DFT results

| Compound | Space group | Case | Functional | Remark | Result |
|---|---|---|---|---|---|
| monoclinic HfO2 | P2_1/c | Si–C complex (Si_Hf–C_O), charge +2, at a 3-fold site of O, C1 symmetry, local vibrational mode: the 2nd highest of 2 | DFT (r2SCAN) | may lie within the host's longitudinal optical band | share of the mode's kinetic energy (on the defect's C) 0.50; share of the mode's kinetic energy (on an O 1.43 Å from the defect's C) 0.29; share of the mode's kinetic energy (on the defect's Si) 0.08 |
| α-GaN | - | H–Si complex (H_i–Si_Ga), charge 0, Cs symmetry, local vibrational mode: the 6th highest of 11, mostly of atoms other than the defect's H and Si | DFT (r2SCAN) | may lie within the host's longitudinal optical band | share of the mode's kinetic energy (on an N 1.82 Å from the defect's Si, the highest in share of 3 such) 0.25; share of the mode's kinetic energy (on an N 1.82 Å from the defect's Si, the 2nd highest in share of 3 such) 0.19; share of the mode's kinetic energy (on an N 1.82 Å from the defect's Si, the 3rd highest in share of 3 such) 0.14; share of the mode's kinetic energy (on a nearby N, the highest in share of 3 such) 0.10; share of the mode's kinetic energy (on a nearby N, the 2nd highest in share of 3 such) 0.10; share of the mode's kinetic energy (on a nearby N, the 3rd highest in share of 3 such) 0.09 |